DFT results

Calculations on Ga4As3N (P-43m) with GGA-PBE (remark: doubtful) yield a density of states within about 0.4 eV of the Fermi level of 0.110 states/eV per atom.